Computed values

Hf2Ta2Pb2C3 in No. 166 / r²SCAN / density: 12.94 g/cm³ / energy above competing phases: 134 meV/atom / cohesive energy: 6.93 eV/atom / states at Fermi level: 0.50 per eV per atom
Ti4C3As in P63/mmc / PBEsol / density: 5.52 g/cm³ / energy above competing phases: 2 meV/atom / states at Fermi level: 0.48 per eV per atom
LiSi2As3 in No. 9 / r2SCAN+rVV10 / density: 3.77 g/cm³ / energy above competing phases: 31 meV/atom / cohesive energy: 3.66 eV/atom
Ca12IrPb4 in No. 229 / r²SCAN / density: 4.57 g/cm³ / cohesive energy: 2.99 eV/atom / states at Fermi level: 0.766 per eV per atom
Hf3Rh2Pb2 in No. 139 / r²SCAN / density: 12.78 g/cm³ / cohesive energy: 5.54 eV/atom / states at Fermi level: 0.855 per eV per atom
Ta3MoS8 in No. 40 / r2SCAN+rVV10 / density: 6.37 g/cm³ / energy above competing phases: 28 meV/atom / cohesive energy: 5.76 eV/atom / states at Fermi level: 0.22 per eV per atom
ScAg3Hg2 in No. 189 / r²SCAN / density: 11.14 g/cm³ / cohesive energy: 2.43 eV/atom / states at Fermi level: 0.341 per eV per atom
ordered GeTe0.25Se0.75 in No. 166 / r2SCAN+rVV10 / density: 5.42 g/cm³ / energy above competing phases: 6 meV/atom / cohesive energy: 3.55 eV/atom